Calculated properties

Q: What does r2SCAN+rVV10 give for Ag_6 cluster on the clean m-HfO2(-111) surface (lowest-lying isomer found, unreacted with the support) (remark: this method missed its lab check)?
A: The island binding energy per atom with respect to well-separated adatoms (> 0 if bound) is 1.12 eV, the energy cost of splitting off one atom as an isolated adatom is 1.66 eV, the energy per atom relative to the bulk metal is 1.07 eV, the E_bind per atom, free-atom reference (positive = stable) is 2.10 eV, the fragmentation energy into adsorbed clusters of 4 and 2 atoms is 1.02 eV and the fragmentation energy into adsorbed clusters of 3 and 3 atoms is 1.81 eV.

Q: What does r2SCAN+rVV10 give for nickel cluster (n = 3) on a bare TiN(111) substrate with an titanium-terminated surface (lowest-lying isomer found, unreacted with the support) (remark: this method missed its lab check; the program warned about an electronic state; the slab's magnetism may be an artefact)?
A: The island binding energy per atom with respect to well-separated adatoms (> 0 if bound) is 0.24 eV, the energy cost of splitting off one atom as an isolated adatom is 0.48 eV, the energy per atom relative to the bulk metal is 0.11 eV and the E_bind per atom, free-atom reference (positive = stable) is 4.74 eV.

Task: estimate the r2SCAN+rVV10 result for Mn_6 cluster on α-cristobalite SiO2(101) with 4.9 single silanols per nm² (lowest-lying isomer found, unreacted with the support) (remark: this method missed its lab check; may include a change of the surface itself; a much lower form may have been missed; rests on an intact structure that is metastable against reacting with the surface; its magnetic state differs between methods).
Answer: island binding energy per atom with respect to well-separated adatoms (> 0 if bound) 1.08 eV, E_bind per atom, free-atom reference (positive = stable) 1.52 eV, fragmentation energy into adsorbed clusters of 4 and 2 atoms 2.49 eV and fragmentation energy into adsorbed clusters of 3 and 3 atoms 3.10 eV

Task: estimate the RPBE result for a 2-atom Ag cluster on Ir(111) (lowest form found, unreacted with the surface) (remark: the same calculation in r2SCAN+rVV10 missed its lab check).
Answer: island binding energy per atom with respect to well-separated adatoms (> 0 if bound) 0.00 eV, energy cost of splitting off one atom as an isolated adatom 0.01 eV, energy per atom relative to the bulk metal -0.03 eV and E_bind per atom, free-atom reference (positive = stable) 2.04 eV

Task: estimate the RPBE result for W(110)-supported Fe4 cluster (lowest-lying isomer found, unreacted with the support) (remark: the same calculation in r2SCAN+rVV10 missed its lab check).
Answer: island binding energy per atom with respect to well-separated adatoms (> 0 if bound) 0.16 eV, energy cost of splitting off one atom as an isolated adatom 0.34 eV, energy per atom relative to the bulk metal 0.07 eV, E_bind per atom, free-atom reference (positive = stable) 4.20 eV and fragmentation energy into adsorbed clusters of 2 and 2 atoms 0.38 eV

Q: What does RPBE give for Cu(100)-supported Ru2 cluster (lowest-lying isomer found, unreacted with the support) (remark: the same calculation in r2SCAN+rVV10 missed its lab check)?
A: The island binding energy per atom with respect to well-separated adatoms (> 0 if bound) is 0.69 eV, the energy cost of splitting off one atom as an isolated adatom is 1.38 eV, the energy per atom relative to the bulk metal is 2.10 eV and the E_bind per atom, free-atom reference (positive = stable) is 3.87 eV.

Q: What does rev-vdW-DF2 give for a supported Sb_4 cluster on bare α-Al2O3(0001) (lowest-lying isomer found, unreacted with the support) (remark: the same calculation in r2SCAN+rVV10 missed its lab check)?
A: The island binding energy per atom with respect to well-separated adatoms (> 0 if bound) is 1.43 eV, the energy cost of splitting off one atom as an isolated adatom is 1.94 eV, the E_bind per atom, free-atom reference (positive = stable) is 2.66 eV and the fragmentation energy into adsorbed clusters of 2 and 2 atoms is 1.49 eV.

Task: estimate the PBEsol result for Sb_4 on fully CH3-terminated Si(111) (one CH3 on each top Si atom) (lowest-lying isomer found, unreacted with the support) (remark: the same calculation in r2SCAN+rVV10 missed its lab check).
Answer: island binding energy per atom with respect to well-separated adatoms (> 0 if bound) 2.60 eV, E_bind per atom, free-atom reference (positive = stable) 2.65 eV and fragmentation energy into adsorbed clusters of 2 and 2 atoms 3.44 eV

Task: estimate the r2SCAN+rVV10 result for the clean MgO(100) surface with an adsorbed Co_2 cluster (lowest-lying isomer found, unreacted with the support) (remark: this method missed its lab check).
Answer: island binding energy per atom with respect to well-separated adatoms (> 0 if bound) 0.46 eV, energy cost of splitting off one atom as an isolated adatom 0.91 eV and E_bind per atom, free-atom reference (positive = stable) 2.05 eV

Q: What does rev-vdW-DF2 give for a 2-atom Al cluster on monolayer WSe2 (lowest form found, unreacted with the surface) (remark: the same calculation in r2SCAN+rVV10 missed its lab check)?
A: The island binding energy per atom with respect to well-separated adatoms (> 0 if bound) is 0.30 eV, the energy cost of splitting off one atom as an isolated adatom is 0.59 eV, the energy per atom relative to the bulk metal is 1.98 eV and the E_bind per atom, free-atom reference (positive = stable) is 1.37 eV.

Task: estimate the PBEsol result for a 6-atom Ta cluster on bare β-Mo2N(001) (lowest form found, unreacted with the surface) (remark: the same calculation in r2SCAN+rVV10 missed its lab check; a larger cell may hold a lower, longer shape; rests on an intact structure that is metastable against reacting with the surface).
Answer: island binding energy per atom with respect to well-separated adatoms (> 0 if bound) 0.80 eV, energy cost of splitting off one atom as an isolated adatom 1.19 eV, energy per atom relative to the bulk metal 1.06 eV, E_bind per atom, free-atom reference (positive = stable) 7.87 eV, fragmentation energy into adsorbed clusters of 4 and 2 atoms 1.65 eV and fragmentation energy into adsorbed clusters of 3 and 3 atoms 2.41 eV

Task: estimate the PBEsol result for W_3 on single-layer MoS2 (lowest-lying isomer found, unreacted with the support) (remark: the same calculation in r2SCAN+rVV10 missed its lab check; rests on an intact structure that is metastable against reacting with the surface).
Answer: island binding energy per atom with respect to well-separated adatoms (> 0 if bound) 2.28 eV, energy per atom relative to the bulk metal 4.31 eV and E_bind per atom, free-atom reference (positive = stable) 4.83 eV